Calculated properties

Ca replacing Al adjacent to an interstitial H atom in aluminum nitride (AlN) (charge 0, Cs symmetry, atom: the defect's H, with 1 N as neighbours) was studied in r2SCAN, where its single-atom (Einstein) wavenumber (stiffest axis, with all other atoms held) equals 3270 cm-1, its single-atom (Einstein) wavenumber (middle axis, with all other atoms held) equals 1016 cm-1 and its single-atom (Einstein) wavenumber (softest axis, with all other atoms held) equals 957 cm-1.
Within PBEsol at r2SCAN's lattice, N replacing C adjacent to a missing C atom in zincblende silicon carbide (3C polytype, charge 0, Cs symmetry, atom: the defect's N, with 3 Si as neighbours) is found to have a single-atom (Einstein) wavenumber (stiffest axis, with all other atoms held) of 694 cm-1.
Within r2SCAN, C replacing O adjacent to N replacing O in monoclinic zirconium oxide (space group P21/c, #14) (charge +3, at a 3-fold site of O, C1 symmetry, atom: the defect's C, with 1 N and 2 Zr as neighbours) is found to have a single-atom (Einstein) wavenumber (stiffest axis, with all other atoms held) of 1549 cm-1, a single-atom (Einstein) wavenumber (middle axis, with all other atoms held) of 433 cm-1 and a single-atom (Einstein) wavenumber (softest axis, with all other atoms held) of 306 cm-1.
Within r2SCAN, S on As's site next to interstitial H in zinc-blende GaAs (space group F-43m) (charge 0, C3v symmetry, atom: the defect's S, with 3 Ga as neighbours) is found to have a single-atom (Einstein) wavenumber (stiffest axis, with all other atoms held) of 268 cm-1, a single-atom (Einstein) wavenumber (middle axis, with all other atoms held) of 268 cm-1 and a single-atom (Einstein) wavenumber (softest axis, with all other atoms held) of 197 cm-1.
A substitutional Au atom adjacent to an interstitial Li atom in silicon (Si) (charge -1, Cs but nearly C3v symmetry, atom: the defect's Li, with 1 Au and 9 Si as neighbours) was studied in r2SCAN, where its single-atom (Einstein) wavenumber (stiffest axis, with all other atoms held) equals 455 cm-1, its single-atom (Einstein) wavenumber (middle axis, with all other atoms held) equals 387 cm-1, its single-atom (Einstein) wavenumber (softest axis, with all other atoms held) equals 383 cm-1 and its single-atom (Einstein) wavenumber (stiffest axis, with all other atoms held, 64-site cell, one k-point) equals 457 cm-1.
Within r2SCAN, Ga replacing Al adjacent to an interstitial H atom in θ-aluminium oxide (space group C2/m, #12) (charge +1, C1 symmetry, atom: the defect's H, with 2 O as neighbours) is found to have a single-atom (Einstein) wavenumber (stiffest axis, with all other atoms held) of 1677 cm-1, a single-atom (Einstein) wavenumber (middle axis, with all other atoms held) of 1407 cm-1 and a single-atom (Einstein) wavenumber (softest axis, with all other atoms held) of 1397 cm-1.
Within r2SCAN, Be replacing B adjacent to C replacing B in h-boron nitride (space group P63/mmc, #194) (at the measured lattice, charge 0, Cs symmetry, atom: the defect's C, with 3 N as neighbours) is found to have a single-atom (Einstein) wavenumber (stiffest axis, with all other atoms held) of 1268 cm-1, a single-atom (Einstein) wavenumber (middle axis, with all other atoms held) of 1153 cm-1 and a single-atom (Einstein) wavenumber (softest axis, with all other atoms held) of 694 cm-1.
Cl on Se's site in 2H-WSe2 (space group P63/mmc) (2H polytype, at the measured lattice, charge +1, C3v symmetry, atom: the defect's Cl, with 3 W as neighbours) was studied in r2SCAN, where its single-atom (Einstein) wavenumber (stiffest axis, with all other atoms held) equals 283 cm-1, its single-atom (Einstein) wavenumber (middle axis, with all other atoms held) equals 274 cm-1 and its single-atom (Einstein) wavenumber (softest axis, with all other atoms held) equals 270 cm-1.